{"compound": "trigonal VNbCN", "space_group": "P3m1", "method": "DFT (PBE)", "V/N [Å³/atom]": 10}